Calculated properties

* Ru(chd) adsorbed on Ru(10-15) precovered with 13.3 O per nm², 1.35 nm² cell, chd: 1,3-cyclohexadiene: rev-vdW-DF2 (remark: the layer rearranges into a higher form than its reference, and a lower one may exist; the search may have missed a lower arrangement of the layer) shortest bond from adsorbate Ru to surface Ru 2.71 Å, longest Ru-C bond length within the adsorbate 2.26 Å, longest C-C bond length within the adsorbate 1.54 Å
* an O vacancy in amorphous In-Ga-Zn oxide (In:Ga:Zn = 1:4:1), mean over sites: HSE06 (relaxed in HSE06) + transition-state theory with r2SCAN prefactors (remark: a learned potential made the glass; not checked against measurements) log10 of the lowest-barrier hop's rate per second (charge +2, the vacancy moves, at 100 °C) 4.1, log10 of the lowest-barrier hop's rate per second (charge +2, the vacancy moves, at 250 °C) 6.7
* GaAs (110) surface, otherwise clean, reaction C2H5* + H* → C2H6(g) (recombinative desorption) at two top atoms that face each other across a trough (Ga-C2H5 and As-H), 1.35 nm² cell: transition-state theory on ωB97M-V//r2SCAN+rVV10 (remark: r2SCAN+rVV10 missed its lab check on barriers) log10 of the rate constant of crossing the barrier in s⁻¹ (400 °C) 2.8, log10 of the rate constant of crossing the barrier in s⁻¹ (550 °C) 4.6, log10 of the rate constant of crossing the barrier in s⁻¹ (700 °C) 5.9
* Si3N4 (amorphous, surface NH2: 4.3 nm⁻², surface NH: 4.3 nm⁻²), etch step (*N)2SiF2 + HF(g) → (*N)SiF3 + *NH (HF breaking the Si-N back bond; once the site has reacted with 1 HF), at the Si that starts bonded to F at 1.59, F at 1.60, N at 1.72 and N at 1.73 Å, whose 1.72 Å bond breaks, 1.16 nm² cell: RPBE//r2SCAN+rVV10 (remark: not checked against measurements; its edge-sharing tetrahedra may be unusually reactive; one patch of a glass that a learned potential made; one site of one small amorphous model; the surface is metastable, as it has a lower form) reaction energy (from the separated reactants to the product) -0.64 eV
* the aqueous cleavage of the Si-N bond of Si(NH2)2(OH)-NHSiH3 (a cluster model of silicon nitride) by HF with acetic acid, 3 further explicit waters, etchant at 1 mol/L, its parts already together, an alternative to the lowest path found, associative path: PBE0-D3(BJ)/SMD//B3LYP-D4 (remark: this method missed its lab check; ωB97M-V's Si-N barriers are far below those from measured etch rates) Gibbs energy barrier at 25 °C (largest rise from the reactants or any minimum reached first) 52.5 kJ/mol
* a-InGaZnO (In:Ga:Zn = 1:3:2), 12 O atoms (those within 4 Å of the defect) at an O vacancy (charge 0; the missing O was bonded to 2 Ga and 1 Zn; nearest metals Ga at 1.5 Å, Ga at 1.5 Å, Zn at 2.0 Å, Ga at 2.9 Å and Zn at 3.5 Å): r2SCAN (remark: not checked against measurements; a learned potential made the glass) mean initial-state O 1s binding-energy shift (relative to the same atoms without the defect) 0.01 eV
* tantalum(III) nitride (space group P-6m2, hexagonal), freestanding 1.3 nm thick membrane with (0001) surface orientation, made, 9 atomic layers, both faces Ta-terminated, with 6.7 F atoms/nm² adsorbed in an ordered layer on the top face, 300 K, current along [11-20]: PBEsol + non-self-consistent spin-orbit coupling on rescaled r2SCAN geometries (remark: not checked against measurements; a slightly lower magnetic state may exist) ballistic conductance per width (Fermi level shifted by -0.2 eV) 5.83 G₀/nm, ballistic conductance per width (Fermi level shifted by -0.1 eV) 5.29 G₀/nm, ballistic conductance per width (Fermi level shifted by +0.1 eV) 4.26 G₀/nm, ballistic conductance per width (Fermi level shifted by +0.2 eV) 3.64 G₀/nm
* amorphous In-Ga-Zn oxide (In:Ga:Zn = 3:2:1), In atom (bonded to 5 O and 1 H; to 5 O without the defect; 2.24 Å from the defect) at an O vacancy holding one H (charge +1; as H on metal; the missing O was bonded to 2 In, 1 Ga and 1 Zn; nearest metals Ga at 1.8 Å, Zn at 2.1 Å, In at 2.2 Å, In at 2.5 Å and In at 3.4 Å): r2SCAN (remark: such values missed their lab check, which had only other elements; a learned potential made the glass) quadrupole coupling C_Q of ¹¹⁵In -231 MHz, field-gradient asymmetry η 0.58
* gold dialuminide (space group Fm-3m, cubic), vacancy-assisted tantalum migration, on Al's site, paired with a vacancy of Al: r2SCAN Bader charge of Ta (in the lowest state) 0.53 e, magnetic moment of Ta (in the lowest state) 0 μB, relaxation volume (in the lowest state) 0.7 Å³, shortest Ta-Al distance (in the lowest state) 2.72 Å, shortest Ta-Au distance (in the lowest state) 2.98 Å
* β-gallium sesquioxide (space group C2/m, monoclinic), iron-on-gallium substitution complexed with a zinc-on-gallium substitution, in its lowest form at each charge: HSE06 (remark: the spin is unsure; not checked against measurements) transition level above valence band (+1/0) 0.65 eV, pressure coefficient of the transition level's height above the valence band (+1/0) 15 meV/GPa, pressure coefficient of the transition level's depth below the conduction band (+1/0) 31 meV/GPa
* the aqueous oxidation of the Si-Si bond of Si(SiH3)2(OH)-SiH3 (a cluster model of silicon) by H2O2, 1 further explicit water, etchant at 1 mol/L, an alternative to the lowest path found, one-step oxidation: DLPNO-CCSD(T)/CBS//B3LYP-D4 plus ωB97M-V/SMD solvation (remark: this method missed its lab check) Gibbs energy barrier at 25 °C (largest rise from the reactants or any minimum reached first) 142.9 kJ/mol
* platinum dialuminide (space group Fm-3m, cubic), bound B–vacancy pair, with the vacancy on the Al site,: RPBE on rescaled r2SCAN geometries (remark: not checked against measurements; the lowest interstitial has a host atom off its site, which may take a high barrier to reach; in the undisturbed crystal it would dissolve less, bind to vacancies much more strongly and perhaps move faster) log10 of the vacancies per host atom needed to trap half of the B (100 °C) -12.8, log10 of the vacancies per host atom needed to trap half of the B (400 °C) -7.3, log10 of the vacancies per host atom needed to trap half of the B (800 °C) -4.7